[GGA-PBE] monoclinic TiZrHf2N4 (Cm, no. 8), ε_biax = +3% in the (001) plane: calculated energy gap = 0.00 eV
[optB88-vdW] tetragonal ordered Mg0.75Zn0.25Se (P4/mmm, no. 123): K_0 = 62 GPa